r²SCAN ΔSCF run on monoclinic hafnium oxide, (Ba_Hf–Cu_i) defect complex, charge -3, atom: Cu with 3 O at 1.94 to 2.47 Å and 4 Hf at 2.57 to 2.78 Å, part of the defect (remark: such values missed their lab check, which had only other elements) finished: core-level Cu 2p binding-energy shift (relative to Cu on Hf's site at charge -3) = 2.10 eV, initial-state part of the Cu 2p shift (relative to Cu on Hf's site at charge -3) = 2.84 eV, final-state (screening) part of the Cu 2p shift (relative to Cu on Hf's site at charge -3) = -0.74 eV